First-principles data

Formula	Symmetry	Case	Functional	Remark	Result
Hf3S5Te	P31m	-	mBEEF	doubtful: it includes the strain energy of another functional's geometry	ΔH<sub>f</sub> -1.6 eV per atom
rubidium copper trichloride	C2/c	neutral Cl vacancy (site 2 of 3), periodic cell with 40 atoms	DFT (r2SCAN)	-	total magnetization of the cell 7 μ_B; largest local spin magnetic moment μ<sub>spin</sub> 0.577 μ_B
CaZnIn<sub>5</sub>	P4/mmm	Sn incorporated on the Zn sublattice, 1 of 4 replaced	WC	-	near-Fermi-level density of states (DOS, window half-width ≈ 0.4 eV) 0.385 states/eV per atom
PtCu<sub>2</sub>Al	F-43m	(1 1 0) surface plane, film 6.3 angstroms in thickness	DFT (r2SCAN)	doubtful	near-Fermi-level density of states (DOS, window half-width ≈ 0.2 eV) 0.420 states/eV per atom
NbSe2Cl2	P-1	sheet, 2 layers	HSE06+D3	-	calculated E<sub>g</sub>^dir 2.078 eV
TiV<sub>2</sub>Ir	F-43m	Nb incorporated on the vanadium sublattice (next to 4 Ti and 4 V), 1 of 16 replaced	BEEF-vdW	doubtful: it includes the strain energy of another functional's geometry	substitutional energy 0.2 eV
Ga6PAs2Sb3	P1	neutral Ga vacancy (site 6 of 6), 24-atom cell, from the pure elements	WC	doubtful: it includes the strain energy of another functional's geometry	formation energy E<sub>f</sub> 2.2 eV
ZrNbFe<sub>4</sub>	F-43m	-	DFT (PBEsol)	doubtful	total magnetic moment per atom 0.9 Bohr magnetons per atom
W<sub>3</sub>FeS<sub>4</sub>	P-1	-	hybrid DFT (HSE06)	-	largest local spin magnetic moment μ<sub>spin</sub> 3.510 μ_B
InGa<sub>5</sub>Te<sub>3</sub>Se<sub>3</sub>	-	neutral Te-on-Ga antisite (site 5 of 5) in a sheet, 36-atom supercell, referenced to the pure elements	DFT (PBEsol)	doubtful	formation energy E<sub>f</sub> 2.2 eV
InSiTe<sub>3</sub>	P-31m	Mo incorporated on the Te sublattice, 1 of 18 replaced	rVV10	-	calculated gap between the highest occupied and lowest unoccupied levels 0.000 eV
Ti2Pt	-	(100) film, about 8 Å thick, with Ag for the outermost Pt	hybrid DFT (HSE06)	-	calculated VBM–CBM gap 0.0 eV
HNiOCl	R3m	(0 1 0) surface plane, film 4.9 angstroms in thickness	hybrid DFT (HSE06)	-	total magnetic moment per atom 0.5 Bohr magnetons per atom
Zr<sub>2</sub>W<sub>2</sub>C<sub>3</sub>	R-3m	-	DFT (r2SCAN)	-	volume 13 Å³ per atom
ordered ZrSb<sub>0.5</sub>As<sub>0.25</sub>P<sub>0.25</sub>	P-3m1	-	vdW-DF-C09	-	near-Fermi-level density of states (DOS, window half-width ≈ 0.2 eV) 0.248 states/eV per atom
1T-platinum(IV) selenide	-	Bi incorporated on the Pt sublattice, 1 of 9 replaced	r²SCAN+D3(BJ)	-	substitutional energy 1.4 eV